BaEu4Y (P4/mmm), lattice parameters set to BaEu4Ca values by SevenNet-l3i5 (machine-learned potential) => lowest zone-center optical phonon frequency (negative if imaginary) 25.58 cm⁻¹
Cs3AgMoWO8 (P3m1), lattice parameters set to Cs3NaMoWO8 values by HSE06 => lowest zone-center optical phonon frequency (negative if imaginary) 29.87 cm⁻¹
Ag2CdPbTe4 (I-42m) by LDA => lowest zone-center optical phonon frequency (negative if imaginary) 29.12 cm⁻¹
ZrSHCl (R3m) by r2SCAN+D3(BJ) => lowest zone-center optical phonon frequency (negative if imaginary) 186.9 cm⁻¹